Computed values

With PBEsol, we obtain for Cs2GeSe3 in C2/m, No. 12 an average volume per atom of 37.1 Å³ per atom.

With GFN1-xTB (tight binding), we obtain for GeSi2N4 in Pm, No. 6 (-0.8% equibiaxial strain in (001)) an average volume per atom of 11.7 Å³ per atom.